Simulation summary

Crystal & Space group & Theory & HSE06 band gap including spin-orbit coupling [eV] & Energy separation between the VBM and the split-off band in HSE06 [eV] & HSE06 spin-splitting energy ΔE at the VBM [meV] & HSE06 k-linear spin-splitting coefficient at the VBM [eV Å] & HSE06 Rashba fraction of the VBM spin texture [%] & Single-axis spin fraction at the valence band edge in HSE06 [%] \\
\hline
AgCuZnSiTe4 & I-4 & HSE06 with spin-orbit coupling & 1.39 & 0.755 & 10 & 0.37 & 0.00 & 50 \\